{"formula": "YScB4N6", "sg": "Cm, #8", "xc": "PET-OMAD-S (machine-learned potential)", "shear modulus (Hill average) [GPa]": 103.6, "Young's modulus (Hill average) [GPa]": 266.4, "Poisson's ratio (Hill average)": 0.286, "longitudinal speed of sound in a polycrystal [km/s]": 8.794, "transverse speed of sound in a polycrystal [km/s]": 4.816, "elastic Debye temperature [K]": 796.4}
{"formula": "sodium indium sulfide (NaInS2)", "sg": "Pna21, #33", "xc": "SevenNet-l3i5 (machine-learned potential)", "shear modulus (Hill average) [GPa]": 10.22, "Young's modulus (Hill average) [GPa]": 27.63, "Poisson's ratio (Hill average)": 0.351, "longitudinal speed of sound in a polycrystal [km/s]": 3.840, "transverse speed of sound in a polycrystal [km/s]": 1.839, "elastic Debye temperature [K]": 203.4}